Simulation summary

Compound & Space group & Functional & Result & measured \\
\hline
NaIn4Ru3O14 & C2 & r2SCAN & largest atom-resolved magnetic moment 1.26 Bohr magnetons; saturation magnetization 0.00 T; magnetic energy difference ΔE = E_other − EFM (lowest-energy other order) -194 meV per magnetic atom & - \\
Hg1201 (110) surface & P4/mmm & r2SCAN & VBM depth below vacuum 4.2 eV & - \\
Sc3B & P-6m2 & r2SCAN & mass per unit volume 3.17 g/cc; ΔE vs. competing phases 15 meV per atom; cohesive energy 4.89 eV/atom; Fermi-level density of states 0.62 per eV per atom & - \\
RhLuO3 perovskite & - & HSE06 & theoretical bandgap energy 2.8 eV & band gap 2.2 eV \\